{"formula": "CsKS(100) surface", "sg": "#129", "case": "slab thickness = 15.1 Å", "xc": "hybrid DFT (HSE06)", "calculated lowest direct band-gap energy E_dir [eV]": 2.561}
{"formula": "HfZrN2", "sg": "Pmmn", "case": "(001) surface, 16.3 Å film", "xc": "hybrid DFT (HSE06)", "calculated E_gap [eV]": 0.00}
{"formula": "I6VZr", "sg": "#162", "case": "neutral Ar at an interstitial site (Ar_i), 24-atom simulation cell, with respect to the elemental phases", "xc": "SevenNet-0+D3(BJ) (machine-learned potential)", "remark": "not the ground state", "formation energy [eV]": 0.08}
{"formula": "Ag3Pt", "sg": "#221", "xc": "BEEF-vdW", "density of states within about 0.2 eV of the Fermi energy [states/eV per atom]": 0.303, "average band velocity magnitude at E_F [10⁵ m/s]": 9.354}
{"formula": "Br6Mg2Ni", "sg": "#12", "case": "Cl dopant on a Br site (ClBr) (next to 2 Mg and 1 Ni), on 1 of 18 sublattice sites", "xc": "r2SCAN+rVV10", "lattice parameter along the a axis [Å]": 14.03, "cell parameter along the b axis [Å]": 3.750, "unit cell dimension c [Å]": 9.035, "mean dopant–neighbour distance over the 3 closest atoms [Å]": 2.487, "change in average atomic volume [%]": -0.396}
{"formula": "RbHgBr3", "sg": "C2/m", "case": "(001) surface, 10.2 Å film", "xc": "rSCAN", "ionization potential (IP) [eV]": 6.75}
{"formula": "PdSr2Zn", "sg": "#160", "case": "neutral interstitial Zn (Zn_i), 28-atom simulation cell, with respect to the elemental phases", "xc": "PET-MAD-S 1.6 (machine-learned potential)", "formation energy [eV]": 0.04}
{"formula": "Ge6Ta2Ti", "case": "slab cut parallel to the (001) plane, approximately 14 Å in thickness, {0001}-oriented in the parent hexagonal frame, molybdenum in place of the outermost tantalum", "xc": "DFT-PBEsol", "avg. NN distance r_NN [Å]": 2.589, "thickness between the outermost atoms [Å]": 11.47, "distance from a substituent to the closest unsubstituted atom of the slab [Å]": 2.482}
{"formula": "Ru2PtGa3", "sg": "Cmmm", "case": "(010) surface, 12.7 Å film", "xc": "WC", "work function [eV]": 4.84}
{"formula": "Nb4Ru5Ir", "sg": "P-1", "case": "(100) surface, 8.9 Å film", "xc": "hybrid DFT (HSE06)", "calculated E_gap [eV]": 0.00}
{"formula": "Ag2Ga9Mg3(100) surface", "sg": "#12", "case": "slab thickness = 12.0 Å", "xc": "hybrid DFT (HSE06)", "remark": "doubtful", "density of states within about 0.2 eV of the Fermi energy [states/eV per atom]": 0.289}
{"formula": "CaOCl", "case": "sheet", "xc": "DFT (LDA)", "EA [eV]": 4.83}
{"formula": "Pd3Si", "sg": "I-4", "xc": "MACE-MPA-0 (machine-learned potential)", "formation energy [eV atom⁻¹]": -0.59, "observed": "Pd3Si (Pnma): formation enthalpy -253 kJ/mol (298 K)"}
{"formula": "In2Te", "case": "slab cut parallel to the (100) plane, approximately 9 Å thick, with Au on the outermost In sites", "xc": "DFT (r2SCAN)", "work function [eV]": 4.93}
{"formula": "Se4Zr5", "sg": "#87", "xc": "SOGGA11", "density of states within about 0.4 eV of the Fermi energy [states/eV per atom]": 0.667}
{"formula": "S7Ta2TeW2", "sg": "#1", "case": "Sc dopant on a Ta site (ScTa) (4-fold site), on 1 of 4 sublattice sites", "xc": "DFT (r2SCAN)", "density of states within about 0.4 eV of the Fermi energy [states/eV per atom]": 0.416}